Task: estimate the LAK on r²SCAN geometries result for an H atom (neighbours Zn at 1.69 Å (which has 4 O), In at 1.94 Å (5 O); nearest O at 2.39 and 2.48 Å) at an O vacancy with one H 3.0 Å away (charge 0; as H on metal; the missing O was bonded to 1 In, 1 Ga and 1 Zn; the metals nearest to the vacant site are Zn at 1.7 Å, In at 2.1 Å, Ga at 2.5 Å, Zn at 3.2 Å and Zn at 3.5 Å) in InGaZnO4 (amorphous, quench rate = 270 K/ps) (remark: not checked against measurements; a learned potential made the glass; this form is never the stable one in HSE06).
Answer: ¹H isotropic hyperfine coupling constant 8.5 MHz, smallest-magnitude principal value of the ¹H hyperfine tensor 7.6 MHz, intermediate-magnitude principal value of the ¹H hyperfine tensor 7.7 MHz and principal hyperfine parameter Aii of ¹H (largest in magnitude) 10.2 MHz

Task: estimate the r2SCAN result for an H atom (neighbours Ga at 1.63 Å (which has 4 O), Zn at 1.74 Å (3 O); nearest O at 2.62 and 2.67 Å) at an O vacancy holding one H (charge 0; as H on metal; the missing O was bonded to 2 Ga and 1 Zn; nearest metals Ga at 1.6 Å, Zn at 1.8 Å, Ga at 3.0 Å, Zn at 3.3 Å and Ga at 3.4 Å) in amorphous Ga-Zn-O with Ga:Zn = 2:1 (remark: not checked against measurements; a learned potential made the glass; this form is never the stable one in HSE06).
Answer: ¹H isotropic hyperfine coupling constant 1.6 MHz, smallest-magnitude principal value of the ¹H hyperfine tensor 0.2 MHz, intermediate-magnitude principal value of the ¹H hyperfine tensor 0.8 MHz and principal hyperfine parameter Aii of ¹H (largest in magnitude) 3.9 MHz

Task: estimate the LAK on r²SCAN geometries result for an H atom (neighbours Ga at 1.62 Å (which has 3 O), In at 2.17 Å (5 O); nearest O at 2.66 and 2.78 Å) at an O vacancy holding one H (charge 0; as H on metal; the missing O was bonded to 1 In, 2 Ga and 1 Zn; nearest metals Ga at 1.8 Å, Ga at 2.2 Å, In at 2.4 Å, Zn at 2.9 Å and Ga at 3.6 Å) in amorphous In-Ga-Zn oxide (In:Ga:Zn = 2:3:1) (remark: not checked against measurements; a learned potential made the glass; it may ionize in a larger cell; this form is never the stable one in HSE06).
Answer: ¹H isotropic hyperfine coupling constant 5.5 MHz, smallest-magnitude principal value of the ¹H hyperfine tensor 4.2 MHz, intermediate-magnitude principal value of the ¹H hyperfine tensor 4.3 MHz and principal hyperfine parameter Aii of ¹H (largest in magnitude) 7.9 MHz